Simulation summary

DFT-LDA run on Zr3InC (Pm-3m) finished: DOS within ~0.4 eV of E_F = 0.525 states/eV per atom, Hill-averaged shear modulus G_H = 83.38 GPa, Young's modulus (Voigt–Reuss–Hill average) = 211.2 GPa, c11 = 295.5 GPa, c12 = 78.28 GPa, c44 = 69.79 GPa
HSE12s run on A15 V₃Pd, Li(V) center, 1 in 24 finished: DOS within ~0.4 eV of E_F = 0.754 states/eV per atom
HISS run on Ba2Ir2BSn2 (C2/m) finished: DOS within ~0.4 eV of E_F = 0.287 states/eV per atom
r2SCAN meta-GGA run on Y3RhPd2In2Sn (Cm), neutral Sn-on-In antisite, 27-atom cell finished: DOS within ~0.4 eV of E_F = 0.580 states/eV per atom
DFT (PBEsol) run on PtPd₆Cu (P4/mmm), V(Cu)⁰ center, 32-atom cell finished: DOS within ~0.4 eV of E_F = 1.481 states/eV per atom
optB86b-vdW run on La₆Rh₂CoAu (R3) finished: DOS within ~0.4 eV of E_F = 0.851 states/eV per atom
r2SCAN meta-GGA run on CoNiSi (Pnma), Mo substituting for Co, 1 in 8 finished: DOS within ~0.4 eV of E_F = 0.802 states/eV per atom
LAK run on TaSiC₂ (R3m) (remark: doubtful: the average over energy may be far from the value at the Fermi level itself, and can even change the other way) finished: DOS within ~0.4 eV of E_F = 0.303 states/eV per atom